With DFT-PBEsol, we obtain for TiCo6Sn6 [P6/mmm] an energy of formation of -0.1 eV/atom.
Calculations on double perovskite O6Sr2TaY with DFT (LDA) (remark: doubtful: it includes the strain energy of another functional's geometry) yield an energy of formation of -3.7 eV/atom.